Simulation summary

crystal, space group, system, method, remark, result
wurtzite Al0.75Sc0.25N containing 2.08 at.% lanthanum relative to total cations, -, "cell and ions relaxed to zero stress, one Al35Sc12LaN48 SQS cell, single ferroelectric domain", r2SCAN, not checked against measurements, elastic constant C11 316 GPa; elastic constant C12 142 GPa; elastic constant C13 124 GPa; elastic constant C33 251 GPa; elastic constant C44 99 GPa
bare Ir(111), -, "C atom (bonded to 3 H and N; one of 8 alike) of intact adsorbed Hf(NMe2)4, coverage 0.98 per nm²", PBEsol ΔSCF on r2SCAN+rVV10 geometries, not checked against measurements, "core-level C 1s binding-energy shift (relative to C bonded to 3 H and N in gaseous Hf(NMe2)4, after adding the adsorbate-free surface's work function) -0.59 eV"
cyclo[C(CCH)CHCHCHCHCH]* + O* → cyclo[C(CCH)CCHCHCHCH]* + OH* on Mo(110), -, -, optB88-vdW//rev-vdW-DF2, the same calculation in rev-vdW-DF2 missed its lab check, activation barrier from the separately adsorbed reactants 1.82 eV
magnesium oxide (MgO), -, "defect pair of F on the O site and an O vacancy, charge +1, atom: Mg with 4 O at 2.02 to 2.09 Å and 1 F at 2.25 Å, 2.1 Å from the defect", PBEsol ΔSCF on r2SCAN geometries, "such values missed their lab check, which had only other elements; the frozen core may make Mg's shifts 10 to 20% too large", core-level Mg 2p binding-energy shift (relative to the perfect crystal) 0.32 eV
gas-phase reaction NbO(OH)3 → NbO(OH)2 + OH, -, -, a collision-limit estimate on ωB97M(2)//PBE0-D3(BJ), not checked against measurements, log10 of an upper bound on the high-pressure rate constant in s⁻¹ (200 °C) -36.2; log10 of an upper bound on the high-pressure rate constant in s⁻¹ (300 °C) -26.7; log10 of an upper bound on the high-pressure rate constant in s⁻¹ (400 °C) -20.0
ruthenium (Ru), "P63/mmc, no. 194", "[-12-10] step on the (10-10) surface, monolayer-high step on the unreconstructed (30-31) vicinal surface, 12.7 Å wide terraces with closely spaced top two planes, edge termination second lowest in PBEsol energy, with 6-fold coordinated Ru as its least coordinated atom", r2SCAN+rVV10 on rescaled PBEsol geometries, "this method missed its lab check; run without spin, though a magnetic state lies lower", step formation energy per period 745 meV; step formation energy per length 275.7 meV/Å
baddeleyite (zirconium dioxide), -, "defect pair of Si on the Zr site and an interstitial H atom, charge +1, C1 symmetry, local vibrational mode: the 2nd highest of 6, a bend or wag of H across its bond to O", RPBE at r2SCAN's lattice, -, harmonic wavenumber 1066 cm-1
an isolated pair of neutral Zr and Cd atoms, -, "lowest electronic state found, spin-unrestricted", scalar-relativistic Hartree-Fock, unlike r2SCAN's, net number of unpaired spins (0.4 Å apart) 4; net number of unpaired spins (0.45 Å apart) 4
elementary step CH2N* + * → CH2* + N* on Al3Ti(110) with Al termination, -, -, r2SCAN+rVV10//rev-vdW-DF2, not checked against measurements, reaction energy (each species adsorbed separately) -0.26 eV
amorphous In-Ga-Zn oxide (In:Ga:Zn = 4:2:3), -, "O atom (bonded to 3 In and 1 Ga; 2.50 Å from the defect) at interstitial H (charge +1; as a hydroxyl; nearest metals Ga at 2.4 Å, Zn at 2.5 Å, In at 2.5 Å, Zn at 2.7 Å and In at 2.7 Å)", r2SCAN, "such values missed their lab check; a learned potential made the glass; the sign means little, as η is near 1", quadrupole coupling C_Q of ¹⁷O -2.96 MHz; field-gradient asymmetry η 0.95
MoO(NH2)⁺ + O + 2e⁻ channel in electron ionization of gaseous MoO2(NH2), -, -, ωB97M-V//ωB97X-D3(BJ), "not checked against measurements; unsure, as CCSD(T) disagrees", thermochemical threshold energy at 0 K 13.97 eV
gas-phase DEA reaction SiF3 + e⁻ → SiF2⁻ + F, -, -, B2GP-PLYP-D3(BJ)//ωB97X-D3(BJ), not checked against measurements, thermochemical threshold energy at 0 K 4.24 eV
aqueous species Pt(NH3)4²⁺, -, S = 0 state in square-planar geometry, ωB97M-V/SMD//B3LYP-D4 with no outer waters, -, Wiberg bond order from Pt to ammonia 0.43
amorphous InGaZnO4 of low density (5.53 g/cm³), -, "O atom (bonded to 2 In and 2 Ga; 3.66 Å from the defect) at interstitial H (charge +1; as a hydroxyl; nearest metals In at 2.6 Å, In at 2.6 Å, Zn at 2.8 Å, Ga at 3.0 Å and Ga at 3.0 Å)", r2SCAN, "not checked against measurements; a learned potential made the glass; without the cell's charged background, about 0.2 eV higher per unit of positive charge; with the core hole its sign may differ", initial-state O 1s binding-energy shift (relative to its element's mean in the defect-free film) 0.71 eV; initial-state O 1s binding-energy shift (relative to the same atom without the defect) 0.11 eV
the reaction CHCHCC* → CHCC* + CH* on Cu(111), -, -, rev-vdW-DF2, this method missed its lab check, activation barrier from the adsorbed reactant 1.94 eV
gaseous SnO2, -, name: tin dioxide, binary-encounter-Bethe (BEB) theory on Hartree-Fock orbitals with an ωB97M-V threshold, -, peak total electron-impact ionization cross section 6.53 Å²
titanium nitride (TiN), "Fm-3m, no. 225", V_N at the maximum of the generalized stacking fault energy curve for 1/2[1-10] slip on (110), PBEsol on r2SCAN geometries, not checked against measurements, "segregation energy (on the site nearest the fault plane, negative if bound) 0.074 eV; segregation energy (on the lowest site near the fault, negative if bound) 0.013 eV"
the gas-phase dissociation InH3(NCMe)⁺ (in loosely held pieces) → InH3⁺ (as loosely held pieces) + MeCN, -, NCMe: acetonitrile, ωB97M-V//ωB97X-D3(BJ), not checked against measurements, dissociation energy at 0 K 1.73 eV
amorphous Si3N4 with 4.3 NH2 and 4.3 NH per nm², -, "reaction N-H* + HfI4 → N-HfI3* + HI, 1.16 nm² cell", rev-vdW-DF2//r2SCAN+rVV10, r2SCAN+rVV10 missed its lab check on barriers; includes a surface proton's move; its edge-sharing tetrahedra may be unusually reactive; one patch of a glass that a learned potential made; the slab has a lower form, activation barrier (from the adsorbed state) 0.94 eV
rutile tin dioxide, "P42/mnm, no. 136", "interstitial H atom, charge +1, atom: Sn with 6 O at 2.02 to 2.21 Å, 2.6 Å from the defect", r2SCAN, -, Bader charge of Sn (ground state) 2.56 e; change in the Bader charge of Sn (from the perfect crystal) -0.02 e
gas-phase dissociative electron attachment e⁻ + RhCp(CO)(py) → RhCp(CO)⁻ + pyridine, -, py: pyridine, ωB97M-V//ωB97X-D3(BJ), not checked against measurements, thermochemical threshold energy at 0 K -0.01 eV
neutral Si–N hydrolysis of Si(NHSiH3)2(NH2)-NHSiH3 (Si3N4 cluster model) in water, -, "associative pathway in pure water, 3 extra explicit H2O", r2SCAN-D4/SMD//B3LYP-D4, this method missed its lab check; the change with temperature is unreliable; ωB97M-V's Si-N barriers are far below those from measured etch rates, "log10 of the Eyring rate per bond in s⁻¹ (80 °C, in pure water) 0.4; log10 of the Eyring rate per bond in s⁻¹ (160 °C, in pure water) 1.0"
gaseous [ZnHMe]2, -, -, PBE0-D3(BJ), -, shortest Zn-H distance (centre to ligand) 1.733 Å; longest Zn-H distance (centre to ligand) 1.755 Å; Zn-C distance (centre to ligand) 1.932 Å; intrinsic atomic orbital charge on the central Zn 1.21 e; Bader charge on the central Zn 0.82 e; distance between the two central atoms 2.435 Å
bare W(110), -, "SiH2I2 adsorbed, 1.13 nm² cell", RPBE//r2SCAN+rVV10, "not checked against measurements; a lower, reacted state exists", molecular adsorption energy (negative if bound) -2.08 eV
additional O atom in a-Ru70Ta30, -, "in one cell, at the highest saddle of the easiest endless path, with nearby atoms Ta 1.96, Ta 1.97, Ru 2.12 Å away", r2SCAN, a learned potential made the glass, Bader charge of O -1.21 e; rough partial volume of O 8.9 Å³; largest displacement of a host atom (one of Ta) 0.45 Å
the gas-phase ion-pair formation e⁻ + Mo(NtBu)2(OH)2 → Mo(NtBu)(OH)2⁻ + NtBu⁺ (rearranged) + e⁻, -, -, B2GP-PLYP-D3(BJ)//ωB97X-D3(BJ), not checked against measurements, thermochemical threshold energy at 0 K 10.21 eV
interstitial O at the asymmetric 52.2° grain boundary (3 -4 0)/(2 -11 10) (Σ75) in CsCl-type NiAl, -, "site ranked 3 of 141 from the most stable by a learned potential, 0.81 solute atoms per nm²", PBEsol, not checked against measurements; may depend on the cell's size, segregation energy from its most stable site in bulk NiAl (negative if bound) -1.89 eV
Al(C2H5)3Cl* → Al(C2H5)2Cl* + C2H5* reaction on aluminum-terminated γ-TiAl(110), -, -, RPBE//rev-vdW-DF2, this method puts whole depositions too far uphill, reaction energy (each species adsorbed separately) -0.30 eV
single Sb adatom on a free-standing pristine 1T-HfS2 monolayer, -, -, rev-vdW-DF2 on r2SCAN+rVV10 geometries, the same calculation in r2SCAN+rVV10 missed its lab check; may not be converged, "binding energy (at its deepest site, against the free atom, positive if bound) 0.80 eV; energy relative to the free atom (at the transition state for passing through) 2.54 eV"
Zn/Ta co-doped rocksalt AlN with 25% Zn and 12.5% Ta on the cation sites, -, "zero pressure, one Al30Zn12Ta6N48 SQS", HSE06 on r2SCAN+rVV10 geometries, the same calculation in r2SCAN+rVV10 missed its lab check, energy relative to the wurtzite phase 310.7 meV per formula unit
wurtzite Ga0.75Sc0.25N with Al on 8.33% of the cation sites, -, "stress-free, one quasi-random Ga32Sc12Al4N48 cell, lowest unconstrained path found for polarization reversal in 48 formula units", HSE06 on r2SCAN+rVV10 geometries, not checked against measurements, switching barrier 85.0 meV per formula unit
amorphous WO3 with 4.1 × 10¹⁴ OH/cm² (model of W native oxide), -, "reaction OH* + AcOH → OAc* + H2O (AcOH = acetic acid), 1.46 nm² slab cell, gas phase at 10 Pa", transition-state theory on rev-vdW-DF2//r2SCAN+rVV10, "this method missed its lab check on sticking probabilities; from a constrained structure, not a true saddle; one patch of a glass that a learned potential made; with estimated vibrations", "log10 of the net rate per site in s⁻¹, ignoring competing reactions (150 °C) -1.4; log10 of the net rate per site in s⁻¹, ignoring competing reactions (250 °C) -1.1; log10 of the net rate per site in s⁻¹, ignoring competing reactions (350 °C) -0.8; log10 of the net rate per site in s⁻¹, ignoring competing reactions (450 °C) -0.5"